According to MACE-MPA-0 (machine-learned potential), La2ScAlO6 (space group P4/mmm) (remark: without LO-TO splitting) has a highest zone-center phonon frequency of 711 cm⁻¹. At the PBE level, TaSbO5 (space group Cmcm) (at 6 GPa) shows a lattice constant a of 7.339 Å, a lattice constant b of 8.887 Å, a lattice constant c of 7.400 Å, a density of 5.267 g/cm³, a mean distance to the nearest neighbour of 1.878 Å and a shortest distance from Sb to its first shell of neighbours of 1.850 Å.